At the vdW-DF-cx level, Li<sub>5</sub>PS in P4/mmm, #123 (+0.8% [001] uniaxial strain) shows a calculated minimum vertical band gap of 2.098 eV.